Calculations on the (110) surface of YPd2Sn in Fm-3m (7.1 Å film) with WC yield a WF of 3.41 eV. With LDA, we obtain for a (110)-oriented surface of RhSn4 in Ccce (5.5 Å slab) a WF of 4.54 eV. With r2SCAN+D3(BJ), we obtain for the (10-10) surface of Nb2Cu3Al in P63/mmc (8.5 Å film) a WF of 3.96 eV. With PBEsol, we obtain for a (010) film of CoPt3Ni3 (about 7 Å thick (on the ordered crystal's own axes), with Pd for the outermost Pt) a WF of 5.13 eV. Calculations on a (010)-oriented surface of CaAs2 in Pnma (5.7 Å slab) with LDA (remark: doubtful) yield a WF of 4.24 eV. Calculations on a (100)-oriented surface of LaZr2Ga2 in I4/mmm (8.5 Å slab) with HSE06 yield a WF of 3.32 eV. With LDA, we obtain for a 2D sheet of OsTlOCl4 in C2/m (1 ML) a WF of 6.45 eV. Calculations on a (100)-oriented surface of Sr2Ag2In in C2/c (10.2 Å slab) with r2SCAN+D4 yield a WF of 2.49 eV. Calculations on a (010)-oriented surface of ScTiGe4 in Amm2 (9.3 Å slab) with r2SCAN yield a WF of 4.24 eV. Calculations on a 2D sheet of NbNi2Te2Se in P2_1/m (1 ML) with r2SCAN+D3(BJ) yield a WF of 4.79 eV. With SCAN+rVV10, we obtain for a (010)-oriented surface of ZrInSb2 in Amm2 (4.0 Å slab) a WF of 4.79 eV. With HSE06, we obtain for a (11-20)-oriented surface of In2GaP2As in P-3m1 (9.5 Å slab) a WF of 5.08 eV. Calculations on a (010)-oriented surface of SrAu2AgGe in Imm2 (9.0 Å slab) with AM05 yield a WF of 3.35 eV. With PBEsol, we obtain for a (100)-cut slab of Zr2Ge (ca. 8 Å thick, outermost germanium exchanged for tin) a WF of 3.94 eV. Calculations on a (10-11)-oriented surface of TiPt2Al4 in R-3m (10.9 Å slab) with HSE06 yield a WF of 4.41 eV. With HSE12s, we obtain for a (101)-cut slab of Nb2Pt (ca. 12 Å thick) a WF of 4.33 eV. Calculations on the (11-20) surface of RuO3 in P6322 (4.7 Å film) with PBEsol yield a WF of 6.53 eV. Calculations on a (100)-oriented surface of IrRh3 in I4/mmm (3.8 Å slab) with HSE06 yield a WF of 4.94 eV. Calculations on a (010)-oriented surface of Ca3PdCu in P2_1/m (4.2 Å slab) with GAM yield a WF of 2.61 eV. With optPBE-vdW, we obtain for a (010)-oriented surface of TiAg2Cu3Al4 in Cm (6.2 Å slab) a WF of 4.36 eV. With HSE06, we obtain for the (110) surface of CoNi3Cu2 in P4mm (7.0 Å film) (remark: doubtful: the cells may be in different spin or electronic states, so their differences needn't come from the stated change) a WF of 4.18 eV. With vdW-DF2, we obtain for a (010)-oriented surface of Ag2Te2S in C2/m (8.5 Å slab) a WF of 5.27 eV. With HSE06, we obtain for a (110)-oriented surface of MnFeAl2 in Cmcm (12.2 Å slab) (remark: doubtful) a WF of 4.55 eV. With r2SCAN, we obtain for a (110)-cut slab of TiTe4 (ca. 14 Å thick) a WF of 4.43 eV.